First-principles data

harmonic transition-state theory on r²SCAN+rVV10//rev-vdW-DF2 predicts that the dissociation of adsorbed HCOOH into adsorbed HCOO and H on C2H5-precovered Ru(0001) (4.9 C2H5 per nm²) (1.02 nm² cell) (remark: the same calculation in rev-vdW-DF2 missed its lab check on clean surfaces' barriers; the layer has a lower arrangement that the search missed; the search may have missed a lower arrangement of the layer; any barrier to entering the layer is left out) has a log10 of the probability of reaction per impinging gas molecule at 300 °C, provided the layer does not block it of 0.0.
harmonic transition-state theory on rev-vdW-DF2 gives the reaction Rh(acac)(cod)* → Rh(acac)* + cod* on Rh(211) precovered with 7.9 O per nm² (1.78 nm² cell, acac: acetylacetonate, cod: 1,5-cyclooctadiene) (remark: this method missed its lab check on clean surfaces' barriers; the surface itself rearranges; any barrier to entering the layer is left out; DFT didn't follow the whole path; may be too fast, as any rise to the separated fragments isn't counted) a log10 of the probability of reaction per impinging gas molecule at 300 °C, provided the layer does not block it of -3.3.
harmonic transition-state theory on optB88-vdW//rev-vdW-DF2 gives the reaction N2H4* → 2 NH2* on Mo(110) precovered with 5.3 Cl per nm² (1.12 nm² cell) (remark: the same calculation in rev-vdW-DF2 missed its lab check on clean surfaces' barriers; the layer rearranges into a higher form than its reference, and a lower one may exist; any barrier to entering the layer is left out) a log10 of the probability of reaction per impinging gas molecule at 300 °C, provided the layer does not block it of 0.0.
harmonic transition-state theory on r²SCAN+rVV10//rev-vdW-DF2 predicts that the reaction Ir(EtCp)(cod)* → Ir(cyclo[CCH2CH2CHCHCH2CH2CH])(EtCp)* + H* on Ir(211) precovered with 1.1 (EtCp) per nm² (1.82 nm² cell, cod: 1,5-cyclooctadiene) (remark: the same calculation in rev-vdW-DF2 missed its lab check on clean surfaces' barriers; the barrier may be far too high, as the path may not begin at the reactant's lowest pose; the layer rearranges into a higher form than its reference, and a lower one may exist; the search may have missed a lower arrangement of the layer; any barrier to entering the layer is left out; may be too fast, as any rise to the separated fragments isn't counted) has a log10 of the probability of reaction per impinging gas molecule at 300 °C, provided the layer does not block it of 0.0.